DFT results

At the r2SCAN meta-GGA level, As3 Ca2 Mg5 N2 (I4/mmm) shows an elastic constant (C11) of 147 GPa, an elastic constant (C12) of 54.0 GPa, an elastic constant (C13) of 38.0 GPa, an elastic constant (C33) of 136 GPa, an elastic constant (C44) of 45.8 GPa and an elastic constant (C66) of 71.3 GPa.
At the r2SCAN meta-GGA level, La2(HPO3)3·2H2O (P-1) shows a mean Bader basin volume (La) of 17.9 Å³, a mean Bader basin volume (H) of 5.8 Å³, a mean Bader basin volume (P) of 3.7 Å³ and a mean Bader basin volume (O) of 16.2 Å³.
According to r2SCAN meta-GGA, Ge4 La3 Ni7 (C2/m) has an interband ε2 (0.5 eV) of 61, an interband ε2 (0.75 eV) of 39, an interband ε2 (1 eV) of 35, an interband ε2 (1.25 eV) of 30, an interband ε2 (1.5 eV) of 28 and an interband ε2 (2 eV) of 20.
According to r2SCAN meta-GGA, Sr3LaPd8 (R3m) (remark: metallic, and in good metals electrons carry most of the heat) has a bulk over shear modulus of 2.99, a longitudinal sound speed of 4.00 km/s, a transverse sound speed of 1.92 km/s, a mean sound speed of 2.16 km/s, a Debye temperature of 237 K and a minimum lattice thermal conductivity of 0.59 W/(m K).
According to r2SCAN meta-GGA, Fe5Te4 (C2/m) has an electrons per atom (filled shells, Fe 3d) of 6.7, a band centre from the Fermi level (filled shells, Fe 3d) of -2.76 eV, an electrons per atom (filled shells, Te 5s) of 1.9, a band centre from the Fermi level (filled shells, Te 5s) of -11.74 eV, an electrons per atom (filled shells, Te 5p) of 4.5 and a band centre from the Fermi level (filled shells, Te 5p) of -3.45 eV.
At the r2SCAN shifted to the HSE06 gap + SOC level, Cl6 Pb1 Rb2 Tl2 (C2/m) shows an onset of direct absorption at 1 per μm of 3.76 eV, a calculated onset above band gap of 0.13 eV, an onset of direct absorption at 10 per μm of 3.88 eV, a direct absorption at 589 nm of 0.00 per μm and an efficiency of an ideal solar cell 0.5 μm thick by direct absorption of 0.3 %.
According to r2SCAN meta-GGA, As2 Co4 Hf1 (P42/mnm) has an electrons per atom (filled shells, Hf 5d) of 3.3, a band centre from the Fermi level (filled shells, Hf 5d) of -3.16 eV, an electrons per atom (filled shells, Co 3d) of 7.8, a band centre from the Fermi level (filled shells, Co 3d) of -2.37 eV, an electrons per atom (filled shells, As 4s) of 1.5 and a band centre from the Fermi level (filled shells, As 4s) of -12.93 eV.
At the r2SCAN meta-GGA level, Cu1 O8 S2 Zn1 (P21/c) shows a hole mass (along a) of 1.7 m_e, a hole mass (normal to the ab plane) of 8.1 m_e and a hole mass (along b) of 10 m_e.